Simulation summary

r2SCAN with semicore states predicts that an O atom (bonded to 1 In, 1 Ga and 1 Zn at 1.81 to 2.06 Å) in amorphous InGaZnO_x (In/Ga/Zn molar ratio 1/2/1) (pristine, quenched model 5) (remark: such values missed their lab check; a learned potential made the glass) has a NQCC C_Q for ¹⁷O of 5.27 MHz.
r2SCAN with semicore states predicts that an O atom (bonded to 2 In, 1 Ga and 1 Zn at 1.86 to 2.27 Å) in amorphous In-Ga-Zn oxide (In:Ga:Zn = 3:2:1) (defect-free, quenched sample 8) (remark: such values missed their lab check; a learned potential made the glass; the sign means little, as η is near 1) has a NQCC C_Q for ¹⁷O of 2.12 MHz.
HSE06 on r2SCAN geometries gives an O atom (bonded to 3 Ga; 1.44 Å from the defect) at an O vacancy (charge 0; the missing O was bonded to 4 Ga; nearest metals Ga at 2.0 Å, Ga at 2.1 Å, Ga at 2.3 Å, Ga at 2.3 Å and Ga at 3.1 Å) in amorphous Ga2O3 (a-Ga2O3) (remark: such values missed their lab check; a learned potential made the glass) a NQCC C_Q for ¹⁷O of 5.29 MHz.
LAK on r2SCAN geometries predicts that an O atom (bonded to 4 In; 3.15 Å from the defect) at an O vacancy holding one H (charge -1; as H on metal; the missing O was bonded to 3 In and 1 Zn; nearest metals In at 2.0 Å, Zn at 2.2 Å, In at 2.3 Å, In at 2.3 Å and Ga at 3.0 Å) in amorphous InGaZnO_x (In/Ga/Zn molar ratio 3/1/1) (remark: such values missed their lab check; a learned potential made the glass; it may ionize in a larger cell; metals trap two of the electrons, and in HSE06 such forms are almost never as stable as charge +1; includes a lasting rearrangement of the glass) has a NQCC C_Q for ¹⁷O of -1.49 MHz.
HSE06 on r2SCAN geometries predicts that an O atom (bonded to 2 In and 1 Ga; 2.74 Å from the defect) at an O vacancy with one H 3.1 Å away (charge -1; as H on metal; the missing O was bonded to 1 Ga and 2 Zn; the metals nearest to the vacant site are Zn at 1.6 Å, Ga at 1.6 Å, Zn at 2.2 Å, Zn at 2.6 Å and In at 3.3 Å) in amorphous InGaZnO_x (In/Ga/Zn molar ratio 2/1/1) (remark: such values missed their lab check; a learned potential made the glass; the structure isn't a minimum in HSE06; it may ionize in a larger cell; metals trap two of the electrons, and in HSE06 such forms are almost never as stable as charge +1) has a NQCC C_Q for ¹⁷O of 6.48 MHz.
HSE06 on r2SCAN geometries gives an O atom (bonded to 2 In and 2 Zn; to 1 In and 3 Zn without the defect; 3.60 Å from the defect) at interstitial H (charge -1; as a hydroxyl; nearest metals In at 2.2 Å, In at 2.5 Å, Zn at 2.5 Å, In at 2.9 Å and Zn at 3.2 Å) in amorphous In-Zn mixed oxide with a molar In-to-Zn ratio of 2:1 (remark: such values missed their lab check; a learned potential made the glass; it may ionize in a larger cell; metals trap two of the electrons, and in HSE06 such forms are almost never as stable as charge +1) a NQCC C_Q for ¹⁷O of -3.11 MHz.
r²SCAN gives an O atom (bonded to 1 In and 3 Zn; 2.50 Å from the defect) at interstitial H (charge -1; as a hydroxyl; nearest metals Zn at 2.5 Å, In at 2.8 Å, Zn at 2.9 Å, Zn at 3.1 Å and In at 3.1 Å) in amorphous In-Zn mixed oxide with a molar In-to-Zn ratio of 1:2 (remark: such values missed their lab check; a learned potential made the glass; it may ionize in a larger cell; metals trap two of the electrons, and in HSE06 such forms are almost never as stable as charge +1) a NQCC C_Q for ¹⁷O of 4.58 MHz and an electric-field-gradient (EFG) asymmetry η of 0.40.
HSE06 on r2SCAN geometries gives an O atom (bonded to 1 In and 2 Ga; 2.76 Å from the defect) at interstitial H (charge -1; as H on metal; nearest metals Ga at 1.7 Å, In at 1.9 Å, Ga at 3.0 Å, Ga at 3.3 Å and In at 3.3 Å) in amorphous In-Ga mixed oxide with a molar In-to-Ga ratio of 1:2 (remark: such values missed their lab check; a learned potential made the glass; usually not the lowest form at this charge) a NQCC C_Q for ¹⁷O of 5.14 MHz.
LAK on r2SCAN geometries gives an O atom (bonded to 3 In and 1 Ga; 2.90 Å from the defect) at an O vacancy holding two H (charge 0; as two H on metals; the missing O was bonded to 1 In and 2 Ga; nearest metals Ga at 2.0 Å, Ga at 2.1 Å, In at 2.4 Å, In at 2.9 Å and Ga at 3.6 Å) in amorphous In-Ga mixed oxide with a molar In-to-Ga ratio of 2:1 (remark: such values missed their lab check; a learned potential made the glass; the sign means little, as η is near 1) a NQCC C_Q for ¹⁷O of 3.15 MHz.
r²SCAN predicts that an O atom (bonded to 1 In, 1 Ga and 2 Zn; 2.86 Å from the defect) at an O vacancy holding two H (charge +2; as one H on metal and a hydroxyl; the missing O was bonded to 3 In and 1 Zn; nearest metals In at 2.1 Å, In at 2.3 Å, Zn at 2.3 Å, In at 2.6 Å and Ga at 3.3 Å) in amorphous InGaZnO_x (In/Ga/Zn molar ratio 4/1/1) (remark: such values missed their lab check; a learned potential made the glass) has a NQCC C_Q for ¹⁷O of 4.00 MHz and an electric-field-gradient (EFG) asymmetry η of 0.64.
LAK on r2SCAN geometries predicts that an O atom (bonded to 1 In, 1 Ga and 2 Zn at 1.90 to 2.18 Å) in amorphous In-Ga-Zn oxide (In:Ga:Zn = 2:1:3) (defect-free, quenched sample 5) (remark: such values missed their lab check; a learned potential made the glass; the sign means little, as η is near 1) has a NQCC C_Q for ¹⁷O of 1.56 MHz.
r2SCAN with semicore states gives an O atom (bonded to 1 In and 3 Zn at 1.90 to 2.16 Å) in amorphous In-Zn mixed oxide with a molar In-to-Zn ratio of 1:3 (pristine, quenched model 7) (remark: such values missed their lab check; a learned potential made the glass) a NQCC C_Q for ¹⁷O of 3.53 MHz.